compound; symmetry; case; functional; remark; result
monoclinic ordered Ta0.5Nb0.5Co; P2_1/m; (010)-oriented surface, 5.9 Å film; vdW-DF2; -; E_vac − EF 4.1 eV
monoclinic In2Ga4PAs5; Cm; neutral As vacancy (site 3 of 5), 36-atom cell; DFT-r2SCAN; -; "theoretical largest spacing between adjacent energy levels near the Fermi level 0.643 eV; theoretical ε(lowest unoccupied) − ε(highest occupied) 0.000 eV"
rhombohedral MgSc2MoO6; R3; Sb replacing Mg, 1 in 4; DFT-HSE06; -; "theoretical ε(lowest unoccupied) − ε(highest occupied) 1.439 eV; M_tot per cell 9 μB; largest local magnetic moment (spin contribution) 1.867 μB"
hexagonal DyY3Ni2Ge6; P6/mmm; -; MACE-MPA-0 (machine-learned potential); -; ΔEf -0.8 eV per atom
monoclinic Hf2Pt3Se5Te5; Cm; -; HSE06+D3(BJ); -; DOS within ~0.4 eV of EF 0.187 states/eV per atom
Ti2HgBr4; C2/m; -; DFT-PBEsol; -; bulk modulus B0 15 GPa
CaNiGa2; Cmcm; (001) surface, 6.9 Å film; r2SCAN+rVV10; -; theoretical energy gap 0.0 eV
hexagonal CaNi2Ga; P6_3/mmc; neutral Ni antisite on the Ga site, 32-atom cell; DFT-PBEsol; -; DOS within ~0.4 eV of EF 0.672 states/eV per atom
Mg2Cr2O7; C2/m; (110) surface, 9.9 Å film; HSEsol; -; VBM depth below vacuum 6.0 eV
hexagonal Ba2LaAg6; P6/mmm; (10-10)-oriented surface, 7.2 Å film; AM05; doubtful: it includes the strain energy of another functional's geometry; specific surface energy 0.8 J/m^2
trigonal Ta2Nb2Cr3; P3m1; -; DFT-HSE06; -; "DOS within ~0.4 eV of EF 0.579 states/eV per atom; enthalpy of mixing ΔH_mix from the P6/mmm end members Ta4Cr3 and Nb4Cr3 0.261 meV per atom"
trigonal Ge2Si5C5; P3m1; Sn replacing Si (site 3 of 5), 1 in 20; rMS-RPBEl; -; DOS within ~0.4 eV of EF 0.112 states/eV per atom
tetragonal CaY3Ag4; P4/mmm; neutral C interstitial, 32-atom cell; DFT-HSE06; -; DOS within ~0.4 eV of EF 0.554 states/eV per atom
tetragonal VMo7; P4/mmm; -; DFT-HSE06; -; DOS within ~0.4 eV of EF 0.406 states/eV per atom
monoclinic La2Zn2CdGa2; C2/m; -; BEEF-vdW; doubtful: it includes the strain energy of another functional's geometry; enthalpy of mixing ΔH_mix from the C2/m end members La2Zn3Ga2 and La2Cd3Ga2 -24.39 meV per atom
CaBi2S4; -; sheet; DFT (LDA); -; VBM depth below vacuum 6.6 eV
trigonal Ga5AlN3As3; P31m; (10-10)-oriented surface, 16.0 Å film; DFT-PBEsol; -; specific surface energy -0.2 J/m^2
tetragonal BaCuCrAs2; I-4m2; -; DFT-PBEsol; -; "DOS within ~0.4 eV of EF 0.483 states/eV per atom; spin polarization around the Fermi energy 73.37 %; largest local magnetic moment (spin contribution) 2.763 μB"
Hf2Zr2NbS10; P3m1; neutral Hf vacancy (site 1 of 2), 45-atom cell; r2SCAN+D3(BJ); doubtful: the cells may differ in a second way, such as a distortion that only some of them made, so their differences needn't come from the stated change; DOS within ~0.4 eV of EF 0.153 states/eV per atom
MnPt2Zn8; Immm; (001) surface, 10.5 Å film; DFT-PBEsol; not the ground state; E_vac − EF 4.5 eV
ScHfTaO6; P42nm; neutral Ta vacancy, 36-atom cell; DFT-PBEsol; -; "M_tot per cell 5 μB; largest local magnetic moment (spin contribution) 0.941 μB"
cubic Rh2NiGe; Fm-3m; (110)-oriented surface, 6.2 Å film; DFT-r2SCAN; -; E_vac − EF 4.6 eV
tetragonal GdV2O4; I4_1/amd; Ta replacing Gd, 1 in 4; DFT-PBEsol; not the ground state; "DOS within ~0.4 eV of EF 0.556 states/eV per atom; spin polarization around the Fermi energy 32.27 %; M_tot per cell 34.9 μB; largest local magnetic moment (spin contribution) 6.816 μB"
orthorhombic Mo3Pd13; Amm2; -; HISS; -; DOS within ~0.4 eV of EF 0.503 states/eV per atom